formula & symmetry & case & lab value & functional & remark & result \\
\hline
Ag2Li2Cl3Br & Pmm2 & - & - & PBE+D3 & - & conduction-band effective mass 0.37 mₑ \\
ZrTi2N3 & P-3m1 & at p = 7.5 GPa & - & DFT (LDA) & - & frequency of the lowest Γ-point optical mode (negative values denote imaginary frequencies) 185.9 cm⁻¹ \\
RuFe3Si4 & R3 & under biaxial strain of -0.5% in the (0001) plane & - & DFT-PBEsol & - & cell length a 6.305 Å; c-axis length 7.811 Å; calculated density 7.056 g/cc; average distance from each atom to its closest neighbor 2.277 Å; distance from silicon to the closest atom in its first coordination shell 2.265 Å; maximum first-shell Si–neighbour separation r_max 2.862 Å \\
Ag2Cu3AuSn2 & Pm & - & - & DFT-PBE & - & density of states within about 0.2 eV of the Fermi energy 0.264 states/eV per atom \\
antifluorite Mg2Pb & - & - & - & DFT-PBEsol & - & density of states within about 0.2 eV of the Fermi energy 0.089 states/eV per atom \\
CoNi3Si4 & R3 & +2% uniaxial deformation along [0001] & - & DFT (LDA) & - & density of states within about 0.2 eV of the Fermi energy 0.279 states/eV per atom; strain-induced change in total energy 3.085 meV atom⁻¹; axial stress under uniaxial loading (tensile positive) 4.522 GPa \\
HgCd3S2Se2 & P3m1 & +3% biaxial strain in the (0001) plane & - & SevenNet-l3i5+D3(BJ) (machine-learned potential) & - & average volume per atom 28.0 Å³/atom \\
rhombohedral GeTe & - & +1% uniaxial deformation along [11-20] & unstrained GeTe (rhombohedral, R3m): a = 4.156, c = 10.663 Å (hexagonal axes), density = 6.18 g/cm³ (300 K) & DFT-PBEsol & - & cell length a 4.166 Å; c-axis length 10.43 Å; calculated density 6.324 g/cc; average distance from each atom to its closest neighbor 2.824 Å; distance from germanium to the closest atom in its first coordination shell 2.824 Å; maximum first-shell Ge–neighbour separation r_max 3.130 Å \\
KMgSb & P4/nmm & -4.5% equibiaxial strain in (001), other strain components zero & - & DFT (LDA) & without LO-TO splitting & highest Γ-point phonon frequency 297 cm⁻¹ \\
Dy2Hf2O7 pyrochlore & - & - & - & DFT-PBEsol & - & average volume per atom 12.8 Å³/atom \\
Al2Ge2O5 & P-3m1 & cell parameters taken from Sc2Ge2O5 & - & DFT-r2SCAN & - & harmonic mean of the directional hole effective masses 1.168 mₑ \\
PtPdTe2Se2 & P3m1 & - & - & DFT-PBEsol & - & formation energy from the elements -0.38 eV per atom \\
SrLa2SnO6 & P21/c & at p = 6 GPa & - & DFT-PBEsol & - & calculated E_gap 2.01 eV \\
ordered PtGe0.25Si0.75 & R3m & - & - & DFT-PBEsol & - & formation energy from the elements -0.52 eV per atom \\
AlBP2 & Amm2 & - & - & PBE+D3(BJ) & - & average volume per atom 18.7 Å³/atom \\
NaTaSO2 & P4/mmm & under biaxial strain of +2% in the (110) plane & - & HSE06@PBE & - & calculated E_gap 2.50 eV \\